{"formula": "half-Heusler LuPtSb", "xc": "r2SCAN meta-GGA", "per-axis rms displacement of Lu atoms from equilibrium at 0 K [Å]": 0.031, "per-axis rms displacement of Pt atoms from equilibrium at 0 K [Å]": 0.031, "per-axis rms displacement of Sb atoms from equilibrium at 0 K [Å]": 0.033}
{"formula": "orthorhombic Ca₂Si", "xc": "r2SCAN meta-GGA", "per-axis rms displacement of Ca atoms from equilibrium at 0 K [Å]": 0.057, "per-axis rms displacement of Si atoms from equilibrium at 0 K [Å]": 0.058}
{"formula": "Rb2NaVOF5", "sg": "I4mm", "xc": "r²SCAN+U", "per-axis rms displacement of Rb atoms from equilibrium at 0 K [Å]": 0.049, "per-axis rms displacement of Na atoms from equilibrium at 0 K [Å]": 0.062, "per-axis rms displacement of V atoms from equilibrium at 0 K [Å]": 0.040, "per-axis rms displacement of O atoms from equilibrium at 0 K [Å]": 0.065, "per-axis rms displacement of F atoms from equilibrium at 0 K [Å]": 0.067}
{"formula": "rhombohedral Br₃CsGe", "xc": "r²SCAN+rVV10", "per-axis rms displacement of Cs atoms from equilibrium at 0 K [Å]": 0.059, "per-axis rms displacement of Ge atoms from equilibrium at 0 K [Å]": 0.049, "per-axis rms displacement of Br atoms from equilibrium at 0 K [Å]": 0.061}
{"formula": "CsH₂O₂P", "sg": "Pnma, No. 62", "xc": "r2SCAN meta-GGA", "per-axis rms displacement of Cs atoms from equilibrium at 0 K [Å]": 0.055, "per-axis rms displacement of H atoms from equilibrium at 0 K [Å]": 0.172, "per-axis rms displacement of P atoms from equilibrium at 0 K [Å]": 0.072, "per-axis rms displacement of O atoms from equilibrium at 0 K [Å]": 0.090}
{"formula": "Cl₂NbS₂", "sg": "C2/m, No. 12", "xc": "r²SCAN+rVV10", "per-axis rms displacement of Nb atoms from equilibrium at 0 K [Å]": 0.035, "per-axis rms displacement of S atoms from equilibrium at 0 K [Å]": 0.053, "per-axis rms displacement of Cl atoms from equilibrium at 0 K [Å]": 0.053}
{"formula": "double perovskite O₆RuSr₂Tm", "xc": "r2SCAN meta-GGA", "per-axis rms displacement of Sr atoms from equilibrium at 0 K [Å]": 0.042, "per-axis rms displacement of Tm atoms from equilibrium at 0 K [Å]": 0.028, "per-axis rms displacement of Ru atoms from equilibrium at 0 K [Å]": 0.029, "per-axis rms displacement of O atoms from equilibrium at 0 K [Å]": 0.059}
{"formula": "Cl₆MnRb₂", "sg": "Fm3̄m, No. 225", "xc": "r²SCAN+U+rVV10", "per-axis rms displacement of Rb atoms from equilibrium at 0 K [Å]": 0.055, "per-axis rms displacement of Mn atoms from equilibrium at 0 K [Å]": 0.045, "per-axis rms displacement of Cl atoms from equilibrium at 0 K [Å]": 0.062}